DFT results

gaseous SeF4⁺, doublet, cation of: selenium tetrafluoride
functional: ωB97X-D3(BJ)
shortest Se-F distance (center to ligand): 1.642 Å
longest Se-F distance (center to ligand): 1.717 Å
smallest F-Se-F angle: 96 degrees
largest F-Se-F angle: 162 degrees